DFT results

| compound | space group | method | magnetic moment [μB/atom] | expt. |
|---|---|---|---|---|
| GdCo2B2 | I4/mmm | r2SCAN | 1.4 | saturation moment per atom = 1.4 μB (single crystal) |